Computed values

DFT-LDA gives polar orthorhombic (Pca21) HfO2 with Cd on 6.25% of the cation sites and compensating vacancies on 3.12% of the O sites (zero external stress, single Hf30Cd2O62 SQS cell, concerted ferroelectric switching by O migration across the cation layers via Pbcm) (remark: not checked against measurements) a switching barrier of 152.4 meV per formula unit, an energy of the reversed state relative to the start, with the dopants left in place of 0.2 meV per formula unit and a spontaneous polarization (half the charge switched along c) of 63.4 μC/cm².
r²SCAN predicts that Y,Sc-codoped polar orthorhombic (Pca2_1) ZrO2 with Y on 6.25% and Sc on 6.25% of the cation sites and compensating vacancies on 3.12% of the O sites (all stresses relaxed to zero, one SQS model Zr28Y2Sc2O62, homogeneous (not domain-wall) switching with polar and spacer layers swapped) (remark: not checked against measurements; a more distorted form of the stress-free polar phase is lower) has a switching barrier of 20.5 meV per formula unit, an energy of the reversed state relative to the start, with the dopants left in place of 16.4 meV per formula unit and a spontaneous polarization (half the charge switched along c) of 40.2 μC/cm².
HSE06 on r2SCAN+rVV10 geometries predicts that wurtzite AlN with Mg on 12.5% of the cation sites and Mo on 4.17% of the cation sites (stress-free, one quasi-random Al40Mg6Mo2N48 cell, lowest unconstrained path found for polarization reversal in 48 formula units) (remark: not checked against measurements) has a switching barrier of 70.3 meV per formula unit.
r2SCAN+rVV10 predicts that polar orthorhombic (Pca21) ZrO2 with Y on 6.25% of the cation sites and compensating vacancies on 1.56% of the O sites ((111)-oriented film at +1% epitaxial strain, biaxial, one Zr30Y2O63 special quasirandom structure, uniform switching through the Pbcm phase, oxygen ions passing through the cation planes) (remark: not checked against measurements) has a switching barrier of 141.2 meV per formula unit, an energy of the reversed state relative to the start, with the dopants left in place of 0.0 meV per formula unit, a spontaneous polarization (half the charge switched along c) of 68.1 μC/cm² and a spontaneous polarization (normal to the film) of 39.1 μC/cm².
GGA-PBEsol gives Si-substituted Pca2₁ ZrO2, 6.25% of cation sites ((001)-oriented film at -1% epitaxial strain, biaxial, one Zr30Si2O64 special quasirandom structure, uniform switching through the Pbcm phase, oxygen ions passing through the cation planes) (remark: not checked against measurements) a switching barrier of 164.4 meV per formula unit, an energy of the reversed state relative to the start, with the dopants left in place of -2.4 meV per formula unit and a spontaneous polarization (half the charge switched along c) of 79.1 μC/cm².
DFT-LDA gives polar orthorhombic (Pca21) HfO2 with Al on 18.8% of the cation sites and compensating vacancies on 4.69% of the O sites (zero external stress, single Hf26Al6O61 SQS cell, concerted ferroelectric switching by O migration across the cation layers via Pbcm) (remark: not checked against measurements; the polar phase is strongly distorted) a switching barrier of 146.2 meV per formula unit, an energy of the reversed state relative to the start, with the dopants left in place of -11.7 meV per formula unit and a spontaneous polarization (half the charge switched along c) of 82.0 μC/cm².
r2SCAN+rVV10 predicts that polar orthorhombic HfO2 (S.G. 29, Pca21), 4.69% O site vacancies, uncompensated (unclamped Hf32O61 supercell, homogeneous polarization inversion that interconverts the polar and nonpolar layers) (remark: not checked against measurements) has a switching barrier of 79.4 meV per formula unit, an energy of the reversed state relative to the start, with the dopants left in place of 21.8 meV per formula unit and a spontaneous polarization (half the charge switched along c) of 54.9 μC/cm².
r²SCAN predicts that wurtzite GaN with 25% Sc on the cation sublattice, the Sc atoms filling neighboring basal planes in turn (zero stress, Ga36Sc12N48 supercell, lowest-energy unconstrained polarization switching path found for 48 formula units) (remark: not checked against measurements) has a switching barrier of 81.5 meV per formula unit.
r²SCAN gives wurtzite Al0.67Sc0.33N containing 8.33 at.% yttrium relative to total cations (biaxially strained (0%) (0001) film, single Al28Sc16Y4N48 SQS, coherent polarization reversal through the layered hexagonal phase) (remark: not checked against measurements) a switching barrier of 234.4 meV per formula unit and an energy of the reversed state relative to the start, with the dopants left in place of 4.2 meV per formula unit.
r²SCAN gives Ge-substituted Pca2₁ ZrO2, 6.25% of cation sites ((111)-oriented film at -1% epitaxial strain, biaxial, one Zr30Ge2O64 special quasirandom structure, uniform switching through the Pbcm phase, oxygen ions passing through the cation planes) (remark: not checked against measurements) a switching barrier of 151.7 meV per formula unit, an energy of the reversed state relative to the start, with the dopants left in place of -5.2 meV per formula unit and a spontaneous polarization (half the charge switched along c) of 78.3 μC/cm².
HSE06 on r2SCAN+rVV10 geometries predicts that wurtzite AlN containing 8.33 at.% lanthanum relative to total cations (biaxially strained (0%) (0001) film, single Al44La4N48 SQS, coherent polarization reversal through the layered hexagonal phase) (remark: not checked against measurements) has a switching barrier of 439.7 meV per formula unit.
HSE06 on r2SCAN+rVV10 geometries gives polar orthorhombic (Pca21) ZrO2 with Sb on 18.8% of the cation sites and compensating vacancies on 4.69% of the O sites (stress-free, one quasi-random Zr26Sb6O61 cell, lowest unconstrained path found for polarization reversal in 32 formula units) (remark: not checked against measurements) a switching barrier of 81.3 meV per formula unit.
r2SCAN+rVV10 predicts that Ce-substituted Pca2₁ HfO2, 6.25% of cation sites ((001) thin film, in-plane biaxial strain -3%, one Hf30Ce2O64 quasirandom supercell, homogeneous ferroelectric switching with the path passing through the tetragonal polymorph) (remark: not checked against measurements) has a switching barrier of 76.4 meV per formula unit, an energy of the reversed state relative to the start, with the dopants left in place of 3.6 meV per formula unit and a spontaneous polarization (half the charge switched along c) of 60.4 μC/cm².
r2SCAN+rVV10 gives (Zn, Ti)-codoped w-GaN with Zn on 25% and Ti on 25% of cation sites (cell relaxed to zero stress, single Ga24Zn12Ti12N48 SQS, lowest-energy polarization inversion path found with no imposed uniformity, 48 f.u.) (remark: not checked against measurements) a switching barrier of 91.3 meV per formula unit.
GGA-PBEsol gives wurtzite GaN with Ca on 12.5% of the cation sites and Ti on 12.5% of the cation sites (stress-free, one quasi-random Ga36Ca6Ti6N48 cell, uniform polarization reversal through the layered hexagonal structure) (remark: not checked against measurements) a switching barrier of 277.2 meV per formula unit, an energy of the reversed state relative to the start, with the dopants left in place of -2.4 meV per formula unit and a spontaneous polarization (half the charge switched along c) of 124.1 μC/cm².
DFT-LDA gives the polar o-phase of HfO2 (space group Pca2_1) doped with Ta at 12.5% of cation sites and charge-balanced by vacancies on 3.12% of cation sites (σ = 0, Hf27Ta4O64 SQS (one configuration), homogeneous P reversal through P4_2/nmc) (remark: not checked against measurements; the tetragonal structure is distorted) a switching barrier of 71.9 meV per formula unit, an energy of the reversed state relative to the start, with the dopants left in place of 3.8 meV per formula unit and a spontaneous polarization (half the charge switched along c) of 59.7 μC/cm².
r2SCAN+rVV10 predicts that polar orthorhombic (Pca21) ZrO2 with Cr on 12.5% of the cation sites and compensating vacancies on 3.12% of the O sites (all stresses relaxed to zero, one SQS model Zr28Cr4O62, homogeneous (not domain-wall) switching with polar and spacer layers swapped) (remark: not checked against measurements) has a switching barrier of 70.9 meV per formula unit, an energy of the reversed state relative to the start, with the dopants left in place of 39.1 meV per formula unit and a spontaneous polarization (half the charge switched along c) of 42.5 μC/cm².
HSE06 on r2SCAN+rVV10 geometries gives Gd,Sc-codoped polar orthorhombic (Pca2_1) HfO2 with Gd on 3.12% and Sc on 3.12% of the cation sites and compensating vacancies on 1.56% of the O sites (zero external stress, single Hf30GdScO63 SQS cell, concerted ferroelectric switching by O migration across the cation layers via Pbcm) (remark: not checked against measurements) a switching barrier of 192.4 meV per formula unit.
HSE06 on r2SCAN+rVV10 geometries predicts that (Zn, Ti)-codoped w-GaN with Zn on 4.17% and Ti on 4.17% of cation sites (cell relaxed to zero stress, single Ga44Zn2Ti2N48 SQS, all units switched together via the layered hexagonal phase) (remark: not checked against measurements) has a switching barrier of 437.9 meV per formula unit.
r2SCAN+rVV10 predicts that polar orthorhombic (Pca21) HfO2 ((011) film at +2% biaxial strain, uniform polarization reversal with the polar and spacer layers swapping roles) (remark: not checked against measurements) has a switching barrier of 85.1 meV per formula unit, a spontaneous polarization (half the charge switched along c) of 48.2 μC/cm² and a spontaneous polarization (normal to the film) of 33.4 μC/cm².
GGA-PBEsol gives (Ca, Zr)-codoped w-GaN with Ca on 25% and Zr on 25% of cation sites (cell relaxed to zero stress, single Ga24Ca12Zr12N48 SQS, lowest-energy polarization inversion path found with no imposed uniformity, 48 f.u.) (remark: not checked against measurements) a switching barrier of 37.2 meV per formula unit.
r²SCAN gives wurtzite Al0.75Sc0.25N doped with Zn on 12.5% of cation sites and charge-compensated by vacancies on 4.17% of the N sites (cell relaxed to zero stress, single Al30Sc12Zn6N46 SQS, lowest-energy polarization inversion path found with no imposed uniformity, 48 f.u.) (remark: not checked against measurements) a switching barrier of 53.5 meV per formula unit.
DFT-LDA predicts that polar orthorhombic (Pca21) Hf0.5Zr0.5O2 with Nb on 12.5% of the cation sites and compensating vacancies on 3.12% of the cation sites (stress-free, one quasi-random Zr14Hf13Nb4O64 cell, lowest unconstrained path found for polarization reversal in 32 formula units) (remark: not checked against measurements) has a switching barrier of 41.0 meV per formula unit.
GGA-PBEsol gives wurtzite GaN with Zn on 8.33% of the cation sites and O on 8.33% of the anion sites (stress-free, one quasi-random Ga44Zn4N44O4 cell, uniform polarization reversal through the layered hexagonal structure) (remark: not checked against measurements) a switching barrier of 422.1 meV per formula unit and an energy of the reversed state relative to the start, with the dopants left in place of 0.1 meV per formula unit.